First-principles data

SrAlF5 [No. 14] by r²SCAN -> m_e* (DOS) 0.55 m0, N_c at 300 K 1e+19 per cm³, E_CB2 − E_CB1 1.10 eV, hole eff. mass 35 m0, hole DOS mass m_dh 19 m0, effective valence band density of states (300 K) 2.1e+21 per cm³
ZnRhF6 [No. 148] by r²SCAN -> m_e* (DOS) 8.3 m0, N_c at 300 K 6e+20 per cm³, energy offset of the next same-spin conduction band 2.30 eV, energy separation to the opposite-spin conduction band minimum 1.95 eV, hole eff. mass 9.9 m0, hole DOS mass m_dh 20 m0
Ag2TiI6O18 [No. 148] by r²SCAN -> m_e* (DOS) 4.2 m0, N_c at 300 K 2.2e+20 per cm³, E_CB2 − E_CB1 0.11 eV, hole eff. mass 13 m0, hole DOS mass m_dh 18 m0, effective valence band density of states (300 K) 1.9e+21 per cm³
C8H6Br2O [P212121] by r²SCAN+rVV10 -> m_e* (DOS) 7.5 m0, N_c at 300 K 5.2e+20 per cm³, E_CB2 − E_CB1 0.00 eV, hole eff. mass 18 m0, hole DOS mass m_dh 16 m0, effective valence band density of states (300 K) 1.6e+21 per cm³
Rb2LiBiF6 [No. 225] by r²SCAN -> m_e* (DOS) 7.4 m0, N_c at 300 K 5e+20 per cm³, E_CB2 − E_CB1 0.00 eV, hole eff. mass 3.0 m0, hole DOS mass m_dh 8.9 m0, effective valence band density of states (300 K) 6.7e+20 per cm³
MgUB2O7 [No. 57] by r²SCAN -> m_e* (DOS) 28 m0, N_c at 300 K 3.7e+21 per cm³, E_CB2 − E_CB1 0.00 eV, hole eff. mass 4.1 m0, hole DOS mass m_dh 6.2 m0, effective valence band density of states (300 K) 3.9e+20 per cm³
Li3YNp2Se6 [No. 12] by r²SCAN -> m_e* (DOS) 0.64 m0, N_c at 300 K 1.3e+19 per cm³, energy offset of the next same-spin conduction band 0.47 eV, energy separation to the opposite-spin conduction band minimum 0.41 eV, hole eff. mass 0.93 m0, hole DOS mass m_dh 1.8 m0
Cs4SmTb3Se8 [No. 166] by r²SCAN+rVV10 -> m_e* (DOS) 1.2 m0, N_c at 300 K 3.2e+19 per cm³, E_CB2 − E_CB1 0.00 eV, hole eff. mass 0.73 m0, hole DOS mass m_dh 1.5 m0, effective valence band density of states (300 K) 4.6e+19 per cm³
RaPb(SO4)2 [No. 26] by r²SCAN -> m_e* (DOS) 1.3 m0, N_c at 300 K 3.8e+19 per cm³, E_CB2 − E_CB1 0.63 eV, hole eff. mass 10 m0, hole DOS mass m_dh 16 m0, effective valence band density of states (300 K) 1.6e+21 per cm³
kyanite-type Al2GeO5 by r²SCAN -> m_e* (DOS) 0.43 m0, N_c at 300 K 7e+18 per cm³, E_CB2 − E_CB1 1.76 eV, hole eff. mass 2.9 m0, hole DOS mass m_dh 4.9 m0, effective valence band density of states (300 K) 2.7e+20 per cm³
MnAl2O4 [No. 74] by r²SCAN+U -> m_e* (DOS) 0.37 m0, N_c at 300 K 5.7e+18 per cm³, energy offset of the next same-spin conduction band 1.64 eV, hole eff. mass 2.4 m0, hole DOS mass m_dh 4.8 m0, effective valence band density of states (300 K) 2.6e+20 per cm³
C10H18FNO3 [No. 4] by r²SCAN+rVV10 -> m_e* (DOS) 1.3 m0, N_c at 300 K 3.7e+19 per cm³, E_CB2 − E_CB1 0.38 eV, hole eff. mass 11 m0, hole DOS mass m_dh 8.4 m0, effective valence band density of states (300 K) 6.2e+20 per cm³
K2Cu2Cl7 [No. 2] by r²SCAN+rVV10 -> m_e* (DOS) 4.2 m0, N_c at 300 K 2.2e+20 per cm³, energy offset of the next same-spin conduction band 0.12 eV, hole eff. mass 2.7 m0, hole DOS mass m_dh 8.1 m0, effective valence band density of states (300 K) 5.8e+20 per cm³
Na2TiCl4 [Pbam] by r²SCAN+U -> m_e* (DOS) 17 m0, N_c at 300 K 1.8e+21 per cm³, energy offset of the next same-spin conduction band 0.00 eV, hole eff. mass 16 m0, hole DOS mass m_dh 8.7 m0, effective valence band density of states (300 K) 6.5e+20 per cm³
CoGaAlO4 [No. 91] by r²SCAN+U -> m_e* (DOS) 0.37 m0, N_c at 300 K 5.7e+18 per cm³, energy offset of the next same-spin conduction band 0.11 eV, hole eff. mass 13 m0, hole DOS mass m_dh 7.2 m0, effective valence band density of states (300 K) 4.9e+20 per cm³
AgNpH2Cl8 [No. 2] by r²SCAN+rVV10 -> m_e* (DOS) 5.3 m0, N_c at 300 K 3.1e+20 per cm³, energy offset of the next same-spin conduction band 0.18 eV, hole eff. mass 1.3 m0, hole DOS mass m_dh 6.0 m0, effective valence band density of states (300 K) 3.7e+20 per cm³
Cu4(PO4)3 [No. 2] by r²SCAN -> m_e* (DOS) 13 m0, N_c at 300 K 1.1e+21 per cm³, energy offset of the next same-spin conduction band 0.00 eV, hole eff. mass 22 m0, hole DOS mass m_dh 12 m0, effective valence band density of states (300 K) 1e+21 per cm³
Rb2PBr5 [I4mm] by r²SCAN+rVV10 -> m_e* (DOS) 1.6 m0, N_c at 300 K 5.3e+19 per cm³, E_CB2 − E_CB1 0.90 eV, hole eff. mass 1.8 m0, hole DOS mass m_dh 4.9 m0, effective valence band density of states (300 K) 2.8e+20 per cm³
ordered Rb0.5Li0.5CoBr4 [No. 2] by r²SCAN+U+rVV10 -> m_e* (DOS) 12 m0, N_c at 300 K 1.1e+21 per cm³, energy offset of the next same-spin conduction band 0.01 eV, hole eff. mass 5.0 m0, hole DOS mass m_dh 7.7 m0, effective valence band density of states (300 K) 5.4e+20 per cm³
TmCoO3 [No. 62] by r²SCAN+U -> m_e* (DOS) 3.4 m0, N_c at 300 K 1.6e+20 per cm³, E_CB2 − E_CB1 0.00 eV, hole eff. mass 5.9 m0, hole DOS mass m_dh 15 m0, effective valence band density of states (300 K) 1.4e+21 per cm³
SrTb2O4 [No. 62] by r²SCAN -> m_e* (DOS) 0.83 m0, N_c at 300 K 1.9e+19 per cm³, E_CB2 − E_CB1 0.36 eV, hole eff. mass 3.2 m0, hole DOS mass m_dh 3.1 m0, effective valence band density of states (300 K) 1.3e+20 per cm³
CoV3O8 [P1] by r²SCAN+U -> m_e* (DOS) 7.2 m0, N_c at 300 K 4.9e+20 per cm³, energy offset of the next same-spin conduction band 0.15 eV, hole eff. mass 6.3 m0, hole DOS mass m_dh 7.0 m0, effective valence band density of states (300 K) 4.7e+20 per cm³
Li2SO4 [No. 63] by r²SCAN -> m_e* (DOS) 0.65 m0, N_c at 300 K 1.3e+19 per cm³, E_CB2 − E_CB1 1.58 eV, hole eff. mass 2.5 m0, hole DOS mass m_dh 2.5 m0, effective valence band density of states (300 K) 9.8e+19 per cm³
NaAgSnBr6 [No. 149] by r²SCAN+rVV10 -> m_e* (DOS) 0.50 m0, N_c at 300 K 9e+18 per cm³, E_CB2 − E_CB1 3.24 eV, hole eff. mass 2.3 m0, hole DOS mass m_dh 5.6 m0, effective valence band density of states (300 K) 3.3e+20 per cm³